We ran HSE on Mn_B in c-boron nitride (charge +2, spin 1, about Td symmetry, nucleus: B with 4 N at 1.54 to 1.58 Å, 2.63 Å from the atom with the most spin, mean of 12 alike) (remark: in a test radical the isotropic part was over 25% off the all-electron value) and found that its principal ¹¹B hyperfine value (smallest in size) is 5.43 MHz, its principal ¹¹B hyperfine value (middle in size) is 5.50 MHz, its principal ¹¹B hyperfine value (largest in size) is 10.7 MHz and its core-polarization part of the isotropic ¹¹B hyperfine coupling is -0.60 MHz.